When Ti$_2$HfSnS$_8$ [No. 2] is calculated with r2SCAN+D3(BJ), the ΔE$_{mix}$ vs. C2/m TiSnS$_4$ and C2/m TiHfS$_4$ is 15.74 meV per atom.